Computed values

Formula; Symmetry; Case; Method; Remark; Result
m-hafnium oxide; -; C interstitial, net spin 0 μB at charge 0 and 1 μB at charge -1, in a metastable form at charge -1; r²SCAN; "a lower electronic state was found; one charge is never the lowest (negative U); the host also self-traps holes; such barriers missed their lab check, and real ones can be far lower"; classical activation energy for hole capture at charge -1, from the CC diagram 0.65 eV
wurtzite gallium nitride; -; Rh interstitial, net spin 0 μB at charge +3 and 1 μB at charge +2; DD-r2SCAN; "from an extrapolated curve; such barriers missed their lab check, and real ones can be far lower"; Eb,n (classical, CC diagram, q = +3 before capture) 1.35 eV
α-quartz silica; -; Ir-on-Si substitution, net spin 3 μB at charge 0 and 2 μB at charge -1, in a metastable form at charge -1; HISS; "from an extrapolated curve; such barriers missed their lab check, and real ones can be far lower"; Eb,n (classical, CC diagram, q = 0 before capture) 2.49 eV
4H-SiC; P63mc; Cl on C's site, on the hexagonal site of C, net spin 0 μB at charge +3 and 1 μB at charge +2, in a metastable form at charge +3; HISS; such barriers missed their lab check, and real ones can be far lower; "classical activation energy for hole capture at charge +2, from the CC diagram 1.01 eV; Marcus barrier for valence-band hole capture by the +2 charge state 1.04 eV"
IGZO; P2/m; Rh-on-Ga substitution, with its cations ordered, net spin 2 μB at charge 0 and 1 μB at charge -1; DD-r2SCAN; "from an extrapolated curve; such barriers missed their lab check, and real ones can be far lower"; classical activation energy for hole capture at charge -1, from the CC diagram 1.70 eV
beta-silicon nitride; -; Os-on-Si substitution, net spin 0 μB at charge 0 and 1 μB at charge -1; HSE06; "from an extrapolated curve; such barriers missed their lab check, and real ones can be far lower"; Eb,n (classical, CC diagram, q = 0 before capture) 0.76 eV
diamond cubic silicon; -; vacancy, net spin 1 μB at charge +1 and 0 μB at charge 0; DD-r2SCAN; "the spin is unsure; a lower electronic state was found; may be wrong, to judge by measurements; from an extrapolated curve; such barriers missed their lab check, and real ones can be far lower"; "Eb,n (classical, CC diagram, q = +1 before capture) 0.22 eV; Eb (Marcus), electron capture, q = +1 0.14 eV; classical activation energy for hole capture at charge 0, from the CC diagram 0.01 eV; Marcus barrier for valence-band hole capture by the 0 charge state 0.02 eV"
zinc-blende SiGe; -; F-vacancy pair (Fᵢ–V_{Si}), an ordered alloy, net spin 0 μB at charge +1 and 1 μB at charge 0; HSE06; "the same atoms are lower as another defect; the carrier changes its orbital on the way; from an extrapolated curve; such barriers missed their lab check, and real ones can be far lower"; Eb,n (classical, CC diagram, q = +1 before capture) 0.42 eV
beta-gallium oxide; -; oxygen divacancy (V_{O}–V_{O}), on the O site with 3 Ga neighbours at a mean 1.91 Å and the O site with 4 Ga neighbours at a mean 2.01 Å, net spin 1 μB at charge +3 and 0 μB at charge +2, in a metastable form at charge +2; DD-r2SCAN; "one charge is never the lowest (negative U); the pair isn't bound at some charges; the host also self-traps holes; such barriers missed their lab check, and real ones can be far lower"; "classical activation energy for hole capture at charge +2, from the CC diagram 0.34 eV; Marcus barrier for valence-band hole capture by the +2 charge state 0.20 eV"
monoclinic zirconia; P2₁/c; Cr-on-Zr substitution, net spin 0 μB at charge +2 and 1 μB at charge +1; r²SCAN; "the same atoms are lower as another defect; the spin is unsure; a lower electronic state was found; the host also self-traps holes; such barriers missed their lab check, and real ones can be far lower"; "classical activation energy for hole capture at charge +1, from the CC diagram 0.13 eV; Marcus barrier for valence-band hole capture by the +1 charge state 0.12 eV"